Simulation summary

## TaZr3S8 (R-3m), free-standing 2D crystal, 2 monolayers
rVV10 results
work function: 5.4 eV

## MoTaN (P4/nmm), hafnium incorporated on the molybdenum sublattice (Hf_Mo), substituted fraction x = 1/8
DFT-PBEsol results
density of states within about 0.4 eV of the Fermi level: 0.341 states/eV per atom

## scheelite-type potassium pertechnetate (I4_1/a), (001)-oriented surface, 9.4 Å thin film
DFT (LDA) results
computed band gap: 3.4 eV

## Nb2Ge (I4/mcm), neutral nitrogen interstitial (N_i), 24 atoms per supercell
DFT-PBEsol results
density of states within about 0.4 eV of the Fermi level: 0.653 states/eV per atom